Simulation summary

* amorphous In-Ga-Zn oxide (In:Ga:Zn = 1:1:2), metal atom (of those within 4 Å) whose 1s level changes most at an O vacancy (charge +2): HSE06 ΔSCF on r²SCAN geometries (remark: not checked against measurements; a learned potential made the glass; most sites include a lasting rearrangement of the glass) 1σ width of the In 3d core-level shift (CLS) distribution for the 7 sites where that species is In 0.46 eV